First-principles data

Calculations on alpha-VSO$_{5}$ (no spin) with r2SCAN+rVV10 (remark: doubtful: it includes the strain energy of another functional's geometry) yield an energy difference E − E$_{FM}$ (reference initialized as FM) of 689.9 meV per V atom.
With PBE+rVV10L, we obtain for NbVO$_{4}$ [I-4m2] (spins alternating (101) planes) (remark: doubtful: it includes the strain energy of another functional's geometry) an energy difference E − E$_{FM}$ (reference initialized as FM) of 71.81 meV per V atom.
With PBE+U, we obtain for V$_{2}$In$_{2}$O$_{3}$S$_{3}$ [C2] (no spin) (remark: doubtful: it includes the strain energy of another functional's geometry) an energy difference E − E$_{FM}$ (reference initialized as FM) of 1274 meV per V atom.
Calculations on cubic VPbO$_{3}$ (spins alternating (111) planes) with r²SCAN (remark: doubtful: it includes the strain energy of another functional's geometry) yield an energy difference E − E$_{FM}$ (reference initialized as FM) of 95.18 meV per V atom.
With GGA-PBEsol, we obtain for HfVO4 [P21] (no spin) an energy difference E − E$_{FM}$ (reference initialized as FM) of 148.4 meV per V atom.
With LDA+U, we obtain for Ba$_{2}$SbVO$_{6}$ [P4/mmm] (no spin) (remark: doubtful: it includes the strain energy of another functional's geometry) an energy difference E − E$_{FM}$ (reference initialized as FM) of 894.2 meV per V atom.
With optB86b-vdW, we obtain for V$_{2}$STe$_{2}$ [P-6m2] (no spin) (remark: doubtful: it includes the strain energy of another functional's geometry) an energy difference E − E$_{FM}$ (reference initialized as FM) of 70.65 meV per V atom.
With GGA-PBE, we obtain for VLaNaO$_{4}$ [I4mm] (no spin) an energy difference E − E$_{FM}$ (reference initialized as FM) of 59.75 meV per V atom.
Calculations on corundum-type V2O3 [R-3c] (no spin) with GGA-PBE yield an energy difference E − E$_{FM}$ (reference initialized as FM) of 127.4 meV per V atom.
Calculations on VWO$_{4}$ [Cmmm] (spins alternating (110) planes) with GGA-PBEsol (remark: doubtful: it includes the strain energy of another functional's geometry) yield an energy difference E − E$_{FM}$ (reference initialized as FM) of -41.09 meV per V atom.
Calculations on VWSe$_{2}$Te$_{2}$ [P-6m2] (no spin) with rev-vdW-DF2 yield an energy difference E − E$_{FM}$ (reference initialized as FM) of 28.50 meV per V atom.